Calculated properties

compound; symmetry; theory; remark; magnetization M [μB/atom]
Mo2SnBa2N4; Cmcm, no. 63; r²SCAN; the magnetic order is undecided; 0.13
Fe4PbPoO9; Pmc21, no. 26; r²SCAN; -; 0.00
RuAu2Te3; P-31m, no. 162; r2SCAN+rVV10; -; 0.00
Co6B; P21/m, no. 11; r²SCAN; the magnetic order is undecided; 1.40
Mn12Ti12C5; F-43m, no. 216; r²SCAN; the magnetic order is undecided; 0.35
Ga7Fe10Nb3; Immm, no. 71; r²SCAN; -; 0.00
Ni3Ga2Ge; P212121; r²SCAN; -; 0.00
NiTi6N7; R-3; r²SCAN; -; 0.00
Ti6Ge5; Ibam; r²SCAN; -; 0.00
BiO2; C2/c; r2SCAN+rVV10; -; 0.00
In2Sn2S5; P-3m1; r2SCAN+rVV10; -; 0.00
VFeS4; I-4, no. 82; r²SCAN; -; 0.00
Rh3F4; P1, no. 1; r²SCAN; the magnetic order is undecided; 0.03
CoZrSi; P4/nmm, no. 129; r²SCAN; the magnetic order is undecided; 0.00
Fe2Se3 (ferric selenide); C2/m, no. 12; r2SCAN+rVV10; -; 0.00
Y2CoSe2F4; P-3m1; r2SCAN+rVV10; -; 0.00
AlCu3MnB; Aem2, no. 39; r²SCAN; -; 0.00
Sr3La3Al3Ti2ReO18; P-1; HSE; the magnetic order is undecided; 0.00
TcTiO4; P1, no. 1; r2SCAN+U; -; 0.00
Rh4Fe3; C2/m, no. 12; r²SCAN; -; 1.96
Nb3InO6; Cmcm, no. 63; r²SCAN; -; 0.00
Ru3B4; R-3m, no. 166; r²SCAN; -; 0.00
VS2 (vanadium disulfide); I-4m2, no. 119; r2SCAN+rVV10; -; 0.33
AlBO3 (aluminum orthoborate); I-4m2, no. 119; r²SCAN; -; 0.00